DFT results

With ωB97X-D3(BJ), we obtain for the post-reactive complex in the gas-phase reaction of NiClI with HI to give NiI₂ and HCl (spin triplet) a d(H–Cl) for the bond formed by the reaction of 1.29 Å and a Mayer bond order of the new H–Cl bond made by the reaction of 0.93. With ωB97X-D3(BJ), we obtain for the reactant complex of the gas-phase protolysis VCl4 + HN(CH3)2 → V(N(CH3)2)Cl3 + HCl (doublet) a d(H–Cl) for the bond formed by the reaction of 2.84 Å and a Mayer bond order of the new H–Cl bond made by the reaction of 0.00.